| crystal | space group | case | method | remark | result |
|---|---|---|---|---|---|
| SrGaSi | No. 187 | Ge replacing Ga (GeGa), 1 in 8 | hybrid DFT (HSE06) | - | DOS within ~0.4 eV of EF 0.323 states/eV per atom |
| HfCoSi | No. 129 | neutral native Si interstitial (Si(i)), 24-atom cell, from the pure elements | DFT (r2SCAN) | - | formation enthalpy 3.3 eV |
| Mn2GeO4 | - | (010) film, about 14 Å thick, with Co for the outermost Mn | hybrid DFT (HSE06) | doubtful | calculated electronic band gap 1.9 eV |
| GaPO2S2 | No. 1 | - | hybrid DFT (HSE06) | - | calculated max. energy gap near EF 4.316 eV; calculated E_LUMO − E_HOMO 4.316 eV |
| WRu3 | No. 139 | (100) surface, 9.5 Å film | DFT (PBEsol) | - | surface energy 3.5 J m⁻² |
| Na4MgGe2Se6 | No. 5 | Li replacing Na (LiNa) (site 4 of 4), 1 in 8 | hybrid DFT (HSE06) | doubtful: it includes the strain energy of another functional's geometry | substitution energy E_sub 0.1 eV |
| HfAlC2 | No. 123 | (110) surface, 11.3 Å film | MGGAC | - | DOS within ~0.2 eV of EF 0.580 states/eV per atom |
| FePd5Cu6 | Immm | (001) surface, 5.7 Å film | DFT (r2SCAN) | - | total magnetic moment per atom 0.3 μB/atom |
| HfPdSi | No. 189 | - | PET-OMat-S (machine-learned potential) | - | arithmetic mean of the Voigt and Reuss shear moduli 71.79 GPa; VRH-averaged elastic modulus E 187.4 GPa; elastic stiffness coefficient c11 240.4 GPa; elastic stiffness coefficient c12 104.3 GPa; elastic stiffness coefficient c13 132.3 GPa; elastic stiffness coefficient c33 226.3 GPa |
| Ba2IrO4 | No. 139 | neutral O vacancy (VO) (next to 1 Ir), 35-atom cell, from the pure elements | vdW-DF-cx | doubtful: it includes the strain energy of another functional's geometry | formation enthalpy 4.2 eV |
| Fe3GeTe2 | P63/mmc | sheet, 2 layers | TM | - | total magnetic moment per atom 1.1 μB/atom |
| Cs3TeO4F | P-43m | Cl substituting for O, 1 in 16 | r²SCAN+D3(BJ) | - | total spin magnetic moment of the cell 1 Bohr magnetons; max. atomic spin moment ms 0.236 Bohr magnetons |
| MnCo5Ga2 | No. 139 | (100) surface, 4.0 Å film | DFT (PBEsol) | - | work function φ 4.7 eV |
| In4Al2PAs5 | No. 156 | neutral As vacancy (VAs) (site 2 of 5), 36-atom cell, from the pure elements | mBEEF | doubtful: it includes the strain energy of another functional's geometry | formation enthalpy 4.1 eV |
| GeSi6C | Pmm2 | As substituting for Si (site 1 of 6), 1 in 48 | GFN1-xTB (tight binding) | - | DOS within ~0.4 eV of EF 0.110 states/eV per atom |
| Ta2W2Ir | No. 139 | - | MACE-MPA-0 (machine-learned potential) | - | volume 17 Å³ per atom |